r2SCAN gives an In atom (bonded to 6 O; 3.93 Å from the defect) at an O vacancy holding one H (charge +1; as H on metal; the missing O was bonded to 3 In and 1 Zn; nearest metals Zn at 1.9 Å, In at 2.0 Å, In at 2.4 Å, In at 2.4 Å and Ga at 3.5 Å) in non-crystalline InGaZnO4 (remark: not checked against measurements; a learned potential made the glass; without the cell's charged background, about 0.2 eV higher per unit of positive charge; with the core hole its sign may differ) an initial-state chemical shift of the In 1s binding energy from its mean in the defect-free film of 0.39 eV and an In 1s binding energy shift in the initial-state approximation, relative to the same atom without the defect of 0.34 eV.
r2SCAN predicts that an In atom (bonded to 4 O; 3.65 Å from the defect) at interstitial H (charge -1; as H on metal; nearest metals In at 1.8 Å, In at 1.9 Å, Zn at 2.9 Å, In at 3.0 Å and Zn at 3.4 Å) in amorphous indium zinc oxide with an atomic In:Zn ratio of 2:1 (remark: not checked against measurements; a learned potential made the glass; usually not the lowest form at this charge; without the cell's charged background, about 0.2 eV higher per unit of positive charge; with the core hole its sign may differ) has an initial-state chemical shift of the In 1s binding energy from its mean in the defect-free film of 0.37 eV and an In 1s binding energy shift in the initial-state approximation, relative to the same atom without the defect of -0.01 eV.
r2SCAN gives an In atom (bonded to 6 O; 3.91 Å from the defect) at an O vacancy (charge 0; the missing O was bonded to 2 In and 2 Zn; nearest metals Zn at 1.6 Å, In at 1.9 Å, In at 2.2 Å, Zn at 2.4 Å and In at 3.5 Å) in amorphous oxide with a metal composition of In:Ga:Zn = 2:1:1 (remark: not checked against measurements; a learned potential made the glass; with the core hole its sign may differ) an initial-state chemical shift of the In 1s binding energy from its mean in the defect-free film of 0.20 eV and an In 1s binding energy shift in the initial-state approximation, relative to the same atom without the defect of 0.07 eV.
r2SCAN gives an In atom (bonded to 6 O; 3.25 Å from the defect) at an O vacancy holding two H (charge +2; as one H on metal and a hydroxyl; the missing O was bonded to 3 In; nearest metals In at 1.8 Å, In at 2.2 Å, In at 2.3 Å, In at 3.7 Å and In at 3.7 Å) in amorphous indium gallium oxide with an atomic In:Ga ratio of 3:1 (remark: not checked against measurements; a learned potential made the glass; without the cell's charged background, about 0.2 eV higher per unit of positive charge; with the core hole its sign may differ) an initial-state chemical shift of the In 1s binding energy from its mean in the defect-free film of -0.08 eV and an In 1s binding energy shift in the initial-state approximation, relative to the same atom without the defect of 0.02 eV.
r2SCAN gives an In atom (bonded to 5 O; 3.78 Å from the defect) at interstitial H (charge +1; as a hydroxyl; nearest metals Zn at 2.5 Å, In at 2.6 Å, Ga at 2.6 Å, In at 3.3 Å and Ga at 3.4 Å) in amorphous oxide with a metal composition of In:Ga:Zn = 4:2:3 (remark: not checked against measurements; a learned potential made the glass; includes a lasting rearrangement of the glass; without the cell's charged background, about 0.2 eV higher per unit of positive charge; with the core hole its sign may differ) an initial-state chemical shift of the In 1s binding energy from its mean in the defect-free film of 0.13 eV and an In 1s binding energy shift in the initial-state approximation, relative to the same atom without the defect of -0.07 eV.
r2SCAN gives an In atom (bonded to 4 O; 2.49 Å from the defect) at an O vacancy holding two H (charge 0; as two H on metals; the missing O was bonded to 3 In; nearest metals In at 1.7 Å, In at 2.3 Å, In at 2.3 Å, In at 3.1 Å and In at 3.6 Å) in amorphous oxide with a metal composition of In:Ga:Zn = 10:1:1 (remark: not checked against measurements; a learned potential made the glass; with the core hole its sign may differ) an initial-state chemical shift of the In 1s binding energy from its mean in the defect-free film of -0.10 eV and an In 1s binding energy shift in the initial-state approximation, relative to the same atom without the defect of -0.01 eV.
r2SCAN gives an In atom (bonded to 5 O; 3.76 Å from the defect) at an O vacancy holding two H (charge 0; as two H on metals; the missing O was bonded to 4 In; nearest metals In at 2.1 Å, In at 2.1 Å, In at 2.3 Å, In at 2.5 Å and In at 3.5 Å) in amorphous indium zinc oxide with an atomic In:Zn ratio of 1:1 (remark: not checked against measurements; a learned potential made the glass; includes a lasting rearrangement of the glass; with the core hole its sign may differ) an initial-state chemical shift of the In 1s binding energy from its mean in the defect-free film of 0.10 eV and an In 1s binding energy shift in the initial-state approximation, relative to the same atom without the defect of -0.03 eV.